DFT results

LaMg6Ag (R-3m) by r2SCAN meta-GGA → L* (CIELAB colour) 90, CIE 1976 a* coordinate -4, b* 6, CIELAB chroma 7
TaAuZn2 (P4/mmm) by r2SCAN meta-GGA → L* (CIELAB colour) 78, CIE 1976 a* coordinate 4, b* 5, CIELAB chroma 6
NiAsSe (P213) by r2SCAN meta-GGA → L* (CIELAB colour) 74, CIE 1976 a* coordinate 3, b* -6, CIELAB chroma 7
As2Se (P-3m1) by r2SCAN+rVV10 → L* (CIELAB colour) 81, CIE 1976 a* coordinate 0.00, b* -4, CIELAB chroma 4
Ba2Pt4Sn3Bi (P-4m2) by r2SCAN meta-GGA → L* (CIELAB colour) 81, CIE 1976 a* coordinate -2, b* 17, CIELAB chroma 17
Zr6Ru7Ga16 (Fm-3m) by r2SCAN meta-GGA → L* (CIELAB colour) 79, CIE 1976 a* coordinate -2, b* 15, CIELAB chroma 15
La6PSe5 (C2/m) by r2SCAN+rVV10 → L* (CIELAB colour) 44, CIE 1976 a* coordinate 3, b* -5, CIELAB chroma 6
Ta3Ni4Si4 (Immm) by r2SCAN meta-GGA → L* (CIELAB colour) 75, CIE 1976 a* coordinate -1, b* 1, CIELAB chroma 1
Nb2Te (C2/m) by r2SCAN meta-GGA → L* (CIELAB colour) 77, CIE 1976 a* coordinate 0.00, b* 2, CIELAB chroma 2
WMo2NiB3 (Cmcm) by r2SCAN meta-GGA → L* (CIELAB colour) 80, CIE 1976 a* coordinate -1, b* 4, CIELAB chroma 4
CaAu10Sn (Pmmm) by r2SCAN meta-GGA → L* (CIELAB colour) 80, CIE 1976 a* coordinate 3, b* 6, CIELAB chroma 7
Y2Ir3CuSi4 (P-4m2) by r2SCAN meta-GGA → L* (CIELAB colour) 78, CIE 1976 a* coordinate 1, b* 14, CIELAB chroma 14
Sc3PtAg2 (Cmmm) by r2SCAN meta-GGA → L* (CIELAB colour) 70, CIE 1976 a* coordinate 10, b* 15, CIELAB chroma 18
Y2Zn2Sn (Cmmm) by r2SCAN meta-GGA → L* (CIELAB colour) 76, CIE 1976 a* coordinate 2, b* 3, CIELAB chroma 4
Y4CAsSe2 (P2/m) by r2SCAN meta-GGA → L* (CIELAB colour) 63, CIE 1976 a* coordinate -4, b* 5, CIELAB chroma 7
V5Mo4Cr (P4/mmm) by r2SCAN meta-GGA → L* (CIELAB colour) 81, CIE 1976 a* coordinate -2, b* 2, CIELAB chroma 3